Simulation summary

Calculations on CoPtCu (No. 156) ((0001) biaxial strain, ε = -0.8%) with LAK yield a magnetic moment of 0.75 Bohr magnetons per atom.
Calculations on Hg3S2Te (P3m1) with PET-OMat-S (machine-learned potential) yield a V/N of 30.2 Å^3/atom.
With r²SCAN, we obtain for CoTaO4 (No. 109) a largest on-site spin moment of 2.970 Bohr magnetons.
Calculations on B32 LiCd with PBEsol yield an a-axis length of 6.598 Å, a crystallographic density Dx of 5.520 g/cm3 and a mean nearest-neighbour distance of 2.857 Å. When LiCd (Fd-3m) is measured, a = 6.69 Å (NaTl type).